1. ordered In₀.₅Ga₀.₅As₀.₅Sb₀.₅ (R3m), Sn substituting for Ga, sublattice concentration 1/7: PBE density of states within about 0.4 eV of the Fermi level 0.150 states/eV per atom
2. VTaO₄ (Pmn2₁): LDA density of states within about 0.4 eV of the Fermi level 0.419 states/eV per atom, spin polarisation near the Fermi level 60.81 %, largest spin moment on one atom 1.252 μB
3. MoReS₄, sheet, +1.6% in-plane biaxial strain: WC density of states within about 0.4 eV of the Fermi level 0.458 states/eV per atom
4. WMoN2 (P3m1), Ta substituting for Mo (site 1 of 2), 25% Ta: LDA density of states within about 0.4 eV of the Fermi level 0.341 states/eV per atom
5. PdFe (R3̄m), Mn substituting for Fe, 25% Mn substitution: PBE density of states within about 0.4 eV of the Fermi level 0.994 states/eV per atom, spin polarisation near the Fermi level -63.79 %, net spin moment of the cell 13.6 μB, largest spin moment on one atom 3.630 μB
6. delta-MoN (P6₃mc), neutral interstitial N, cell size N_atoms = 32: PBE density of states within about 0.4 eV of the Fermi level 0.429 states/eV per atom
7. Zr₃CN (R3c), F substituting for C, sublattice concentration 1/6: PBE density of states within about 0.4 eV of the Fermi level 0.569 states/eV per atom
8. WMoPt2 (Pmm2), Pb substituting for Mo, 1 in 8: PBEsol density of states within about 0.4 eV of the Fermi level 0.639 states/eV per atom
9. Ga3PAsSb (P3m1), neutral Ga vacancy (next to 3 P and 1 Sb), 24-atom cell: LDA density of states within about 0.4 eV of the Fermi level 0.148 states/eV per atom
10. CaIrSi₃ (I4mm), In substituting for Si (5-fold site), sublattice concentration 1/15: r2SCAN density of states within about 0.4 eV of the Fermi level 0.319 states/eV per atom
11. Si₂CGe (Pmn2₁), Al substituting for Si (3-fold site), 25% Al substitution: AM05 (remark: doubtful) density of states within about 0.4 eV of the Fermi level 0.086 states/eV per atom
12. Ti6CN5 (Cmmm): PBE density of states within about 0.4 eV of the Fermi level 0.391 states/eV per atom
13. ordered Cd₀.₂Mg₀.₈Se₀.₂Te₀.₈ (R3̄m), neutral Li interstitial, cell size N_atoms = 30: PBEsol density of states within about 0.4 eV of the Fermi level 0.068 states/eV per atom
14. ScZrRu₃Ni₃ (P4̄m2), Fe substituting for Ru (next to 4 Ni, 4 Ru and 4 Zr), 16.7% Fe substitution: PBEsol density of states within about 0.4 eV of the Fermi level 1.069 states/eV per atom, spin polarisation near the Fermi level -0.58 %, net spin moment of the cell 1.578 μB, largest spin moment on one atom 1.874 μB
15. TiNbRu₄Al₂ (P4/mmm): r2SCAN density of states within about 0.4 eV of the Fermi level 0.606 states/eV per atom
16. SnGe4Si (P3m1), neutral Ge-on-Si antisite, 24-atom cell: PBE density of states within about 0.4 eV of the Fermi level 0.064 states/eV per atom
17. TaWS₂Se₂ (P6̄m2): rev-vdW-DF2 density of states within about 0.4 eV of the Fermi level 0.369 states/eV per atom
18. Hf₂P₃I₃ (Pm), Se substituting for I (next to 4 Hf), 16.7% Se substitution: optB86b-vdW density of states within about 0.4 eV of the Fermi level 0.230 states/eV per atom
19. Sc₇Cl₁₀ (C2/m): r2SCAN density of states within about 0.4 eV of the Fermi level 0.443 states/eV per atom
20. InAsCrO₆ (P312): r2SCAN density of states within about 0.4 eV of the Fermi level 0.304 states/eV per atom, spin polarisation near the Fermi level 99.72 %, largest spin moment on one atom 2.386 μB
21. MoNiCuAl (Pmmm), Ga substituting for Al, 12.5% Ga: PBEsol density of states within about 0.4 eV of the Fermi level 0.959 states/eV per atom
22. C49 TiSi₂ (Cmcm): PBEsol density of states within about 0.4 eV of the Fermi level 0.283 states/eV per atom
23. cubic double perovskite Sr₂CrReO₆: SCAN (remark: doubtful) density of states within about 0.4 eV of the Fermi level 0.226 states/eV per atom, spin polarisation near the Fermi level -99.98 %, largest spin moment on one atom 2.581 μB
24. Cu (Fm-3m): MS2 density of states within about 0.4 eV of the Fermi level 0.316 states/eV per atom
25. Co₂CuAg (Pmm2): WC density of states within about 0.4 eV of the Fermi level 1.036 states/eV per atom, spin polarisation near the Fermi level -67.91 %, largest spin moment on one atom 1.658 μB
26. CoNi₄Si₁₀ (Immm), Zn substituting for Ni (site 2 of 2), sublattice concentration 1/8: PBE density of states within about 0.4 eV of the Fermi level 0.283 states/eV per atom
27. NbMo₂ (P3̄m1), Sn substituting for Nb, +2.4% biaxial strain in the (0001) plane (cubic {111}), 16.7% Sn substitution: LDA density of states within about 0.4 eV of the Fermi level 0.662 states/eV per atom
28. TiSnPtSe₆ (P3m1): r²SCAN+rVV10 density of states within about 0.4 eV of the Fermi level 0.218 states/eV per atom
29. Sn (Cmce): MS2 density of states within about 0.4 eV of the Fermi level 0.543 states/eV per atom
30. CoNiSi₄ (R3̄m), Pt substituting for Co, sublattice concentration 1/4: LDA density of states within about 0.4 eV of the Fermi level 0.202 states/eV per atom
31. Hf₂AlTiC₄ (Pmmm): MS2 density of states within about 0.4 eV of the Fermi level 0.275 states/eV per atom
32. Li₂Sn₅ (P4/mbm), Bi substituting for Sn (site 2 of 2), 10% Bi substitution: LAK (remark: doubtful) density of states within about 0.4 eV of the Fermi level 0.317 states/eV per atom